Simulation summary

Crystal & Case & Method & Remark & Bader charge of the reacting F atom at the transition state [e] & Bader charge of the reacting Hf atom at the transition state [e] & Bader charge of the reacting Si atom at the transition state [e] & Bader charge of the reacting Cl atom at the transition state [e] \\
\hline
amorphous-state HfF$_4$ & ligand transfer F* + SiCl3(CH3) → Cl* + SiFCl2(CH3), which hands Cl to a top Hf atom (originally bonded to 6 F), lateral cell area of 1.39 nm² & r2SCAN+rVV10 & one site of one small amorphous model & -0.82 & 2.86 & 2.97 & -0.65 \\